| Compound | Space group | Functional | Computed band gap [eV] |
|---|---|---|---|
| HfTaW2Mo4 | P4/mmm | DFT (r2SCAN) | 0.0 |
| PdCaTe | P-6m2, hexagonal | hybrid DFT (HSE06) | 0.0 |